First-principles data

When SiH2Cl2 adsorbed on fluorinated α-Al2O3(0001) with 5.1 terminal F and 5.1 bridging F per nm² (molecular adsorption, coverage 0.73 nm⁻²) is calculated with r²SCAN+rVV10 (remark: at best metastable, as a reacted form is lower in r2SCAN+rVV10), the length of the shortest adsorbate-to-surface Cl-Al bond is 2.49 Å, the largest change in silicon-chlorine bond length on adsorption is 0.095 Å and the largest change in silicon-hydrogen bond length on adsorption is -0.009 Å.